Calculated properties

compound; space group; theory; remark; total energy with respect to the P213 structure [meV/atom]
TaGe; #194; WC; doubtful: it includes the strain energy of another functional's geometry; 172.3